With r²SCAN, we obtain for K3RbAuBr2Cl [Pm] a mean bond length at the Rb site for 6-fold coordination of 3.371 angstrom and a mean bond length at the K site for 6-fold coordination of 3.297 angstrom.